First-principles data

oxygen vacancy (V_O) in the vicinity of the β-Ga2O3(-201)/amorphous Al2O3 interface, at a depth of 3.1 Å in amorphous Al2O3 from interface 1, 3-fold coordinated by Al | HSE (remark: one site in one model; shallow levels aren't counted; a lower structure may be missing) | stable charge across the gap of β-Ga2O3: 2 e